DFT results

compound & symmetry & case & method & result \\
\hline
TaVGa & Imma & -0.5% (100) biaxial strain & r²SCAN & density of states within about 0.2 eV of the Fermi level 0.668 states/eV per atom; energy relative to the unstrained cell 0.819 meV/atom; mean in-plane stress, positive in tension -1.813 GPa \\
Ti₃Pt & Pm3̄n & -1% (111) biaxial strain & r²SCAN & density of states within about 0.2 eV of the Fermi level 1.158 states/eV per atom; energy relative to the unstrained cell 2.171 meV/atom; mean in-plane stress, positive in tension -2.396 GPa \\
InGa₂NSb₂ & Cm & - & rVV10 & density of states within about 0.2 eV of the Fermi level 0.160 states/eV per atom \\
Pd₅Pb & C2/m & - & r²SCAN-L & density of states within about 0.2 eV of the Fermi level 0.663 states/eV per atom \\